1. single Ir adatom on a 1.5% biaxially compressed Ir(111) surface: r²SCAN+rVV10 adatom–Ir bond length (shortest) at the lowest-barrier diffusion transition state 2.41 Å, adatom height at the transition state of the easiest hop, relative to the clean surface's outermost atom 1.97 Å, QTAIM (Bader) charge at the saddle point of the lowest-barrier hop -0.03 e, adatom local spin magnetic moment, magnitude, by Hirshfeld analysis at the saddle of the minimum-barrier hop 1.21 μB